First-principles data

Task: estimate the optB88-vdW result for a neutral In-on-Rh antisite (site 1 of 3) in Ca2Rh4InGa3 (space group P-4m2) (30-atom cell, from the pure elements) (remark: doubtful: it includes the strain energy of another functional's geometry).
Answer: energy of formation 2.0 eV

Task: estimate the HSE06 result for neutral W(Ta) in Ta2WMo (space group Fm-3m, #225) (32-atom supercell, referenced to the pure elements) (remark: doubtful: it includes the strain energy of another functional's geometry).
Answer: energy of formation 0.1 eV

Task: estimate the LDA result for neutral P(Al) (site 2 of 3) in Ga3Al3PAs5 (space group P1, #1) (24-atom supercell, referenced to the pure elements) (remark: doubtful: it includes the strain energy of another functional's geometry).
Answer: energy of formation 2.5 eV

Q: What does PBEsol give for neutral V(Bi) (site 1 of 3) in bismuth sulfide (space group P-1, #2) (30-atom host supercell, Bi-rich regime)?
A: The energy of formation is 2.8 eV.